{"compound": "Rb3AuS2", "space_group": "R-3c", "method": "r2SCAN+rVV10", "Au quadrupolar coupling constant CQ (absolute value) [MHz]": 805, "position of the highest-frequency peak in the gold NQR spectrum [MHz]": 402}
{"compound": "La2MgMnO6", "space_group": "R-3", "system": "for T = 300 K", "method": "r2SCAN+U", "3rd-order/2nd-order force ratio in percent for thermal displacements with classical statistics": 13, "percent 4-phonon contribution to τ⁻¹ of heat-carrying phonons": 17, "coherence contribution to lattice thermal conductivity in percent": 13}
{"compound": "Sr2LaIrO6", "space_group": "P21/c", "system": "Ir-193 Mossbauer data", "method": "r2SCAN meta-GGA", "quadrupole splitting (QS) at the Ir site [mm/s]": 3.79, "Vzz(Ir) [×10²¹ V/m²]": 23.2, "asymmetry parameter of the electric field gradient at Ir": 0.60}
{"compound": "TiTaMn", "space_group": "Imma", "method": "r2SCAN meta-GGA", "magnetic Curie temperature [K]": 550, "mean-field critical temperature [K]": 668, "Weiss temperature θW [K]": 668, "energy span of the magnon dispersion [meV]": 237}
{"compound": "K3Tl3OsO8", "space_group": "C2/m", "method": "r2SCAN shifted to the HSE06 gap", "absorption coefficient at 589 nm from direct transitions [per μm]": 34}
{"compound": "Y3CuGeS7", "space_group": "P63", "method": "r2SCAN + SOC", "Seebeck coefficient Sa of the undoped material at 900 K [μV K⁻¹]": -192, "thermoelectric power of the undoped crystal parallel to the c axis at 900 K [μV K⁻¹]": -1154}
{"compound": "MoNiP2", "space_group": "P63/mmc", "method": "HSE06 + SOC", "S_undoped(900 K) [μV K⁻¹]": -3}
{"compound": "ZnSeO4·H2O", "space_group": "C2/c", "system": "at 300 K", "method": "r2SCAN meta-GGA", "percent 4-phonon contribution to τ⁻¹ of heat-carrying phonons": 10, "coherence contribution to lattice thermal conductivity in percent": 13}
{"compound": "K2PrBiS4", "space_group": "P2/m", "method": "HSE06 hybrid DFT", "remark": "4f levels left out", "calculated SOC-corrected band gap [eV]": 2.33, "calculated direct gap Eg,dir with spin-orbit coupling included [eV]": 2.41}
{"compound": "KAuPaTe4", "space_group": "P21/m", "method": "r2SCAN+rVV10", "Au quadrupolar coupling constant CQ (absolute value) [MHz]": 245, "position of the highest-frequency peak in the gold NQR spectrum [MHz]": 137}
{"compound": "LuIrH3", "space_group": "Cmcm", "method": "r2SCAN meta-GGA", "Vzz(Ir) [×10²¹ V/m²]": 21.3, "asymmetry parameter of the electric field gradient at Ir": 0.04}
{"compound": "Ni15PdSb4", "space_group": "P4/mmm", "method": "r2SCAN + SOC", "orbital magnetic moment of palladium with spins along c [μ_B]": 0.027, "palladium orbital moment m_orb for S ∥ a [μ_B]": 0.018}
{"compound": "ScIrAl5", "space_group": "P4/mmm", "system": "Ir-193 Mossbauer data", "method": "r2SCAN meta-GGA", "quadrupole splitting (QS) at the Ir site [mm/s]": 1.26, "Vzz(Ir) [×10²¹ V/m²]": 8.20, "asymmetry parameter of the electric field gradient at Ir": 0.00}
{"compound": "V2O2IBr", "space_group": "Pmm2", "method": "r2SCAN+U+rVV10 shifted to the HSE06 gap", "photon energy hν at the 10 per micron onset of direct absorption [eV]": 3.69, "absorption coefficient at 589 nm from direct transitions [per μm]": 1.8}
{"compound": "Mg5RhAu2", "space_group": "Pbam", "system": "Au-197 Mossbauer data", "method": "r2SCAN meta-GGA", "quadrupole splitting (QS) at the Au site [mm/s]": 1.97, "Vzz(Au) [×10²¹ V/m²]": 18.6, "asymmetry parameter of the electric field gradient at Au": 0.01}
{"compound": "MoFeB", "space_group": "Pnma", "method": "r2SCAN + SOC", "magnetocrystalline anisotropy energy per unit volume [MJ/m³]": 0.15, "magnetic anisotropy ΔE [meV per magnetic atom]": 0.029}
{"compound": "orthorhombic V2B3(010)/cubic PbSe(100) stack", "method": "r2SCAN+rVV10 with HSE06 band edges", "remark": "this method failed a lab check: a barrier's change between two metals on one substrate", "electron barrier height [eV]": 0.09, "hole barrier height [eV]": 0.06}
{"compound": "Sr8CuIn2", "space_group": "C2/m", "method": "r2SCAN meta-GGA", "ωp [eV]": 1.24, "Fermi-surface rms average of vF [×10⁵ m/s]": 1.94, "resistivity–mean free path product (ρλ) [×10⁻¹⁶ Ω m²]": 68.0, "plasma frequency along the direction where it is lowest [eV]": 0.95, "largest principal plasma frequency [eV]": 1.46, "figure of merit ρλ along the optimal transport axis [×10⁻¹⁶ Ω m²]": 54.0}
{"compound": "BiFeO3", "space_group": "Pm", "method": "r2SCAN + SOC", "magnetocrystalline anisotropy energy per unit volume [MJ/m³]": 0.080, "magnetic anisotropy ΔE [meV per magnetic atom]": 0.034}
{"compound": "Mo2SbO8", "space_group": "C2/m", "method": "r2SCAN+U+rVV10", "energy above the convex hull [meV per atom]": 107, "mass density [g/cm³]": 5.32, "SOC-corrected formation energy [eV per atom]": -1.697}
{"compound": "Ti3FeN", "space_group": "Cmcm", "method": "r2SCAN + SOC", "orbital magnetic moment of iron with spins along c [μ_B]": 0.022, "mL(Fe) with the spin axis along [1 −0.37 0] [μ_B]": 0.026}
{"compound": "Hf4IrAu", "space_group": "P4/mmm", "system": "Au-197 Mossbauer data", "method": "r2SCAN meta-GGA", "quadrupole splitting (QS) at the Au site [mm/s]": -2.18, "Vzz(Au) [×10²¹ V/m²]": -20.5, "asymmetry parameter of the electric field gradient at Au": 0.00}
{"compound": "Y3Sc3IrSi2", "space_group": "P-62m", "method": "r2SCAN meta-GGA", "mean-field critical temperature [K]": 77}
{"compound": "hexagonal YSi2(10-10)/TaN(11-20) (P-62m)", "method": "r2SCAN+rVV10", "work of separation W_sep [J m⁻²]": 1.54, "contact potential difference [eV]": -0.55}
{"compound": "Nb3V", "space_group": "Cmcm", "method": "r2SCAN meta-GGA", "Weiss temperature θW [K]": -189}
{"compound": "FePdPtAg", "space_group": "P4mm", "method": "r2SCAN + SOC", "platinum orbital moment m_orb for S ∥ a [μ_B]": 0.104, "silver orbital moment m_orb for S ∥ a [μ_B]": 0.004}
{"compound": "ScP3O9", "space_group": "Cc", "system": "at 300 K", "method": "r2SCAN meta-GGA", "phonon frequency below which 50% of the heat is carried for a grain size of 100 nm [cm^-1]": 64, "phonon frequency below which 90% of the heat is carried for a grain size of 100 nm [cm^-1]": 344}
{"compound": "CuCo4GaS8", "space_group": "F-43m", "method": "r2SCAN meta-GGA", "polaron effective mass mp* (holes) [m₀]": 4.7}
{"compound": "Rb2AuVSe4", "space_group": "Fddd", "method": "r2SCAN+rVV10", "Vzz(Au) [×10²¹ V/m²]": -11.7, "asymmetry parameter of the electric field gradient at Au": 0.15}
{"compound": "melt-quenched amorphous silicon lanthanum strontium oxide (Si0.66La0.29Sr0.05O1.805)", "method": "r2SCAN+U with HSE06's shift", "remark": "a learned potential made the glass", "calculated Eg (Tauc) [eV]": 6.299, "index of refraction (n) for 633 nm light": 1.700}
{"compound": "Ba3Ag3Au", "space_group": "C2/m", "method": "r2SCAN meta-GGA", "Vzz(Au) [×10²¹ V/m²]": 22.8, "asymmetry parameter of the electric field gradient at Au": 0.18, "Au quadrupolar coupling constant CQ (absolute value) [MHz]": 301, "position of the highest-frequency peak in the gold NQR spectrum [MHz]": 151}
{"compound": "Fe5Co3", "space_group": "P4/mmm", "method": "r2SCAN + SOC", "magnetocrystalline anisotropy energy per unit volume [MJ/m³]": -0.077, "magnetic anisotropy ΔE [meV per magnetic atom]": -0.0055}